formula	space group	system	method	result
CsCrO3(OH)	P21/c	-	r²SCAN	volume per atom 17.3 Å^3/atom
K2 Sc2 Se6 Zr1	C2/m, #12	-	r2SCAN+rVV10	hole eff. mass (a direction) 0.36 m_e; hole effective mass along the b axis 0.37 m_e; effective mass of holes along c* 11 m_e
As1 P1 Ru1	Pmn2_1, #31	-	r²SCAN	effective hole mass along the crystallographic c axis 0.70 m_e; hole effective mass along the b axis 0.78 m_e; hole eff. mass (a direction) 1.4 m_e
Ba2PdUO6	C2/m	-	r²SCAN	formation enthalpy -2.78 eV atom⁻¹
Bi1 Cs2 P1 Yb2	P4mm, #99	-	r2SCAN+rVV10	occupied Bi 6s band center relative to the valence band maximum -10.80 eV; bismuth 6p occupation number per atom 4.1; occupied Bi 6p band center relative to the valence band maximum -2.18 eV; phosphorus 3p occupation number per atom 4.2; occupied P 3p band center relative to the valence band maximum -2.56 eV
Ba8Ag2Al	Cm	-	r²SCAN	formation enthalpy -0.06 eV atom⁻¹
Al1 Ge1 I1	Cmcm, #63	-	r2SCAN+rVV10	average net Bader charge per Al atom 1.88 e; average net Bader charge per Ge atom -1.11 e; average net Bader charge per I atom -0.77 e
Sn1 Ti2 V1	Ama2, #40	-	r²SCAN	tin 5p occupation number per atom 3.3; mean energy of the filled tin 5p states measured from the Fermi level -3.24 eV
Ba1 Rh4 Sn2 Sr1	P-6m2, #187	recoil-free γ-ray resonance absorption by tin-119	r²SCAN	Sn isomer shift relative to CaSnO3 or SnO2 1.64 mm/s; quadrupole splitting (QS) at the Sn site -1.64 mm/s; Sn-site Vzz 19.7 ×10²¹ V/m²; EFG asymmetry (Sn) 0.00
Cu1 Li1 O1	I4/mmm, #139	-	r²SCAN	K0 80 GPa
CuCrSbO6	P42nm	-	HSE06	maximum absolute site-projected moment within Cr spheres 1.69 μ_B; maximum absolute site-projected moment within Cu spheres 1.14 μ_B; maximum absolute site-projected moment within O spheres 0.19 μ_B
Ag1 Ba3 Sr1	P2_1/m, #11	-	r²SCAN	number of interstitial electrons per formula unit 0.09